amorphous Hf–Si–O–N (20.8 at.% Hf, 17.7 at.% Si, 30.8 at.% O and 30.8 at.% N) was studied in r2SCAN+rVV10 (remark: a learned potential made the glass), where its Cahill-Pohl minimum thermal conductivity at 300 K equals 1.0 W/(m K), its Cahill-Pohl minimum thermal conductivity at high temperature equals 1.2 W/(m K), its longitudinal speed of sound equals 5.35 km/s and its transverse speed of sound equals 2.92 km/s.